Simulation summary

| Formula | Space group | System | Functional | Remark | Three-axis average of the transverse orbital MR at a field-mean free path product of 100 T nm [%] | Three-axis average of the transverse orbital MR at a field-mean free path product of 1000 T nm [%] | Longitudinal orbital MR ratio [ρ(B) − ρ(0)]/ρ(0) at Bℓ = 100 T nm, three-axis mean [%] | Longitudinal orbital MR ratio [ρ(B) − ρ(0)]/ρ(0) at Bℓ = 1000 T nm, three-axis mean [%] |
|---|---|---|---|---|---|---|---|---|
| Ta5As4 | No. 87 | r2SCAN structure | HSE06 + Boltzmann transport with a constant mean free path | not checked against measurements | 2.9 | 68 | 1.8 | 42 |
| Ti2SnC MAX phase | - | r2SCAN structure | HSE06 + Boltzmann transport with a constant mean free path | not checked against measurements | 0.52 | 21 | 0.24 | 6.3 |
| Sc5Pd4Si6 | No. 71 | r2SCAN structure, axes a < b < c | PBEsol + Boltzmann transport with a constant mean free path | not checked against measurements | 3.3 | 81 | 1.5 | 28 |
| SrNiSi3 | No. 107 | r2SCAN structure | HSE06 + Boltzmann transport with a constant mean free path | not checked against measurements | 1.4 | 34 | 0.66 | 13 |